Simulation summary

When the I–Ba pair (neutral atoms, isolated) (vs. Ecm, classical scattering on the repulsive part of V(r), lowest state found) is calculated with scalar-relativistic MP2 (remark: not checked against measurements; less sure, as one determinant describes the pair poorly), the elastic momentum-transfer cross section Qm at 1000 eV is 2.21 Å² and the elastic momentum-transfer cross section Qm at 3000 eV is 1.16 Å². When the Al–Zn pair (neutral atoms, isolated) (vs. Ecm, classical scattering on the repulsive part of V(r), lowest state found) is calculated with scalar-relativistic r2SCAN (remark: not checked against measurements), the elastic momentum-transfer cross section Qm at 100 eV is 2.93 Å², the elastic momentum-transfer cross section Qm at 300 eV is 1.75 Å², the elastic momentum-transfer cross section Qm at 1000 eV is 0.862 Å² and the elastic momentum-transfer cross section Qm at 3000 eV is 0.398 Å². We ran scalar-relativistic LDA on the Si–Sn pair (neutral atoms, isolated) (vs. Ecm, classical scattering on the repulsive part of V(r), lowest state found) (remark: not checked against measurements) and found that its elastic momentum-transfer cross section Qm at 100 eV is 3.81 Å², its elastic momentum-transfer cross section Qm at 300 eV is 2.33 Å² and its elastic momentum-transfer cross section Qm at 1000 eV is 1.22 Å². We ran scalar-relativistic PBE0 on the S–Cd pair (neutral atoms, isolated) (vs. Ecm, classical scattering on the repulsive part of V(r), lowest state found) (remark: not checked against measurements) and found that its elastic momentum-transfer cross section Qm at 100 eV is 3.86 Å², its elastic momentum-transfer cross section Qm at 300 eV is 2.38 Å², its elastic momentum-transfer cross section Qm at 1000 eV is 1.27 Å² and its elastic momentum-transfer cross section Qm at 3000 eV is 0.614 Å². When an isolated pair of neutral Cr and Pb atoms (lowest electronic state found, classical scattering by the repulsive part of the potential, by centre-of-mass energy) is calculated with scalar-relativistic MP2 (remark: not checked against measurements; less sure, as one determinant describes the pair poorly), the elastic momentum-transfer cross section Qm at 3000 eV is 0.895 Å². When the V–Xe pair (neutral atoms, isolated) (vs. Ecm, classical scattering on the repulsive part of V(r), lowest state found) is calculated with scalar-relativistic r2SCAN (remark: not checked against measurements), the elastic momentum-transfer cross section Qm at 100 eV is 4.84 Å², the elastic momentum-transfer cross section Qm at 300 eV is 2.93 Å², the elastic momentum-transfer cross section Qm at 1000 eV is 1.50 Å² and the elastic momentum-transfer cross section Qm at 3000 eV is 0.773 Å². We ran scalar-relativistic r2SCAN on the K–In pair (neutral atoms, isolated) (vs. Ecm, classical scattering on the repulsive part of V(r), lowest state found) (remark: not checked against measurements) and found that its elastic momentum-transfer cross section Qm at 100 eV is 4.51 Å², its elastic momentum-transfer cross section Qm at 300 eV is 2.64 Å², its elastic momentum-transfer cross section Qm at 1000 eV is 1.38 Å² and its elastic momentum-transfer cross section Qm at 3000 eV is 0.684 Å². When the P–K pair (neutral atoms, isolated) (vs. Ecm, classical scattering on the repulsive part of V(r), lowest state found) is calculated with scalar-relativistic Hartree-Fock (remark: not checked against measurements), the elastic momentum-transfer cross section Qm at 100 eV is 3.47 Å², the elastic momentum-transfer cross section Qm at 300 eV is 1.93 Å², the elastic momentum-transfer cross section Qm at 1000 eV is 0.820 Å² and the elastic momentum-transfer cross section Qm at 3000 eV is 0.352 Å². When the Ar–Cd pair (neutral atoms, isolated) (vs. Ecm, classical scattering on the repulsive part of V(r), lowest state found) is calculated with scalar-relativistic PBE0 (remark: not checked against measurements; the basis may hold a barely bound electron too tightly), the elastic momentum-transfer cross section Qm at 3000 eV is 0.657 Å². We ran scalar-relativistic PBE0 on the I–Ta pair (neutral atoms, isolated) (vs. Ecm, classical scattering on the repulsive part of V(r), lowest state found) (remark: not checked against measurements) and found that its elastic momentum-transfer cross section Qm at 100 eV is 5.86 Å², its elastic momentum-transfer cross section Qm at 300 eV is 3.73 Å², its elastic momentum-transfer cross section Qm at 1000 eV is 2.11 Å² and its elastic momentum-transfer cross section Qm at 3000 eV is 1.19 Å². When an isolated system of two neutral tin atoms (vs. Ecm, classical scattering on the repulsive part of V(r), lowest state found) is calculated with scalar-relativistic LDA (remark: not checked against measurements), the elastic momentum-transfer cross section Qm at 100 eV is 5.37 Å², the elastic momentum-transfer cross section Qm at 300 eV is 3.56 Å², the elastic momentum-transfer cross section Qm at 1000 eV is 2.04 Å² and the elastic momentum-transfer cross section Qm at 3000 eV is 1.10 Å². When the Fe–Sn pair (neutral atoms, isolated) (vs. Ecm, classical scattering on the repulsive part of V(r), lowest state found) is calculated with scalar-relativistic MP2 (remark: not checked against measurements; less sure, as one determinant describes the pair poorly; far from CCSD(T), as second order isn't enough), the elastic momentum-transfer cross section Qm at 100 eV is 4.39 Å² and the elastic momentum-transfer cross section Qm at 300 eV is 2.76 Å². We ran scalar-relativistic CCSD(T) on the Ar–Bi pair (neutral atoms, isolated) (vs. Ecm, classical scattering on the repulsive part of V(r), lowest state found) (remark: not checked against measurements) and found that its elastic momentum-transfer cross section Qm at 100 eV is 5.09 Å², its elastic momentum-transfer cross section Qm at 300 eV is 3.04 Å², its elastic momentum-transfer cross section Qm at 1000 eV is 1.59 Å² and its elastic momentum-transfer cross section Qm at 3000 eV is 0.811 Å². We ran scalar-relativistic ωB97M-V on an isolated pair of neutral Tc and Ru atoms (lowest electronic state found, classical scattering by the repulsive part of the potential, by centre-of-mass energy) (remark: not checked against measurements) and found that its elastic momentum-transfer cross section Qm at 100 eV is 4.38 Å², its elastic momentum-transfer cross section Qm at 300 eV is 2.98 Å², its elastic momentum-transfer cross section Qm at 1000 eV is 1.77 Å² and its elastic momentum-transfer cross section Qm at 3000 eV is 0.955 Å². We ran scalar-relativistic ωB97M-V on the Ca–Mo pair (neutral atoms, isolated) (vs. Ecm, classical scattering on the repulsive part of V(r), lowest state found) (remark: not checked against measurements) and found that its elastic momentum-transfer cross section Qm at 100 eV is 3.97 Å², its elastic momentum-transfer cross section Qm at 300 eV is 2.44 Å², its elastic momentum-transfer cross section Qm at 1000 eV is 1.30 Å² and its elastic momentum-transfer cross section Qm at 3000 eV is 0.637 Å². When the F–Se pair (neutral atoms, isolated) (vs. Ecm, classical scattering on the repulsive part of V(r), lowest state found) is calculated with scalar-relativistic ωB97M-V (remark: not checked against measurements), the elastic momentum-transfer cross section Qm at 100 eV is 2.58 Å², the elastic momentum-transfer cross section Qm at 300 eV is 1.59 Å², the elastic momentum-transfer cross section Qm at 1000 eV is 0.754 Å² and the elastic momentum-transfer cross section Qm at 3000 eV is 0.339 Å². We ran scalar-relativistic MP2 on the Se–Sr pair (neutral atoms, isolated) (vs. Ecm, classical scattering on the repulsive part of V(r), lowest state found) (remark: not checked against measurements; less sure, as one determinant describes the pair poorly) and found that its elastic momentum-transfer cross section Qm at 100 eV is 4.76 Å², its elastic momentum-transfer cross section Qm at 300 eV is 2.85 Å², its elastic momentum-transfer cross section Qm at 1000 eV is 1.49 Å² and its elastic momentum-transfer cross section Qm at 3000 eV is 0.785 Å². When the Co–Xe pair (neutral atoms, isolated) (vs. Ecm, classical scattering on the repulsive part of V(r), lowest state found) is calculated with scalar-relativistic MP2 (remark: not checked against measurements; less sure, as one determinant describes the pair poorly; far from CCSD(T), as second order isn't enough), the elastic momentum-transfer cross section Qm at 100 eV is 4.38 Å². When the Y–In pair (neutral atoms, isolated) (vs. Ecm, classical scattering on the repulsive part of V(r), lowest state found) is calculated with scalar-relativistic r2SCAN (remark: not checked against measurements), the elastic momentum-transfer cross section Qm at 100 eV is 5.26 Å², the elastic momentum-transfer cross section Qm at 300 eV is 3.25 Å², the elastic momentum-transfer cross section Qm at 1000 eV is 1.82 Å² and the elastic momentum-transfer cross section Qm at 3000 eV is 0.968 Å². When an isolated pair of neutral Sc and Pb atoms (lowest electronic state found, classical scattering by the repulsive part of the potential, by centre-of-mass energy) is calculated with scalar-relativistic PBE0 (remark: not checked against measurements), the elastic momentum-transfer cross section Qm at 100 eV is 5.00 Å², the elastic momentum-transfer cross section Qm at 300 eV is 3.03 Å², the elastic momentum-transfer cross section Qm at 1000 eV is 1.63 Å² and the elastic momentum-transfer cross section Qm at 3000 eV is 0.855 Å². When the Tc–W pair (neutral atoms, isolated) (vs. Ecm, classical scattering on the repulsive part of V(r), lowest state found) is calculated with scalar-relativistic LDA (remark: not checked against measurements), the elastic momentum-transfer cross section Qm at 100 eV is 4.56 Å², the elastic momentum-transfer cross section Qm at 300 eV is 3.17 Å², the elastic momentum-transfer cross section Qm at 1000 eV is 1.91 Å² and the elastic momentum-transfer cross section Qm at 3000 eV is 1.08 Å². We ran scalar-relativistic Hartree-Fock on the Co–I pair (neutral atoms, isolated) (vs. Ecm, classical scattering on the repulsive part of V(r), lowest state found) (remark: not checked against measurements) and found that its elastic momentum-transfer cross section Qm at 100 eV is 4.55 Å², its elastic momentum-transfer cross section Qm at 300 eV is 2.84 Å², its elastic momentum-transfer cross section Qm at 1000 eV is 1.53 Å² and its elastic momentum-transfer cross section Qm at 3000 eV is 0.807 Å². When an isolated pair of neutral S and Mn atoms (lowest electronic state found, classical scattering by the repulsive part of the potential, by centre-of-mass energy) is calculated with scalar-relativistic LDA (remark: not checked against measurements), the elastic momentum-transfer cross section Qm at 100 eV is 2.93 Å², the elastic momentum-transfer cross section Qm at 300 eV is 1.79 Å², the elastic momentum-transfer cross section Qm at 1000 eV is 0.892 Å² and the elastic momentum-transfer cross section Qm at 3000 eV is 0.411 Å². When the Cl–Y pair (neutral atoms, isolated) (vs. Ecm, classical scattering on the repulsive part of V(r), lowest state found) is calculated with scalar-relativistic Hartree-Fock (remark: not checked against measurements), the elastic momentum-transfer cross section Qm at 100 eV is 4.28 Å², the elastic momentum-transfer cross section Qm at 300 eV is 2.50 Å², the elastic momentum-transfer cross section Qm at 1000 eV is 1.19 Å² and the elastic momentum-transfer cross section Qm at 3000 eV is 0.569 Å².